Calculated properties

1. CdPb2O2Br2 (C2/m): HSE06 calculated least direct gap 3.31 eV
2. Cr5Cs12O16F7 (R-3m): r2SCAN+U volume 22.5 Å³/atom
3. HfMnO3 (R3c): PBEsol+U electronic permittivity 4.77, lowest optical vibration at Γ 122 cm⁻¹, highest vibration at Γ, with the longitudinal shift 748 cm⁻¹
4. SmAg3(PO4)3 (Fm-3c): r2SCAN density 4.81 g/cm³, energy above competing phases 64 meV/atom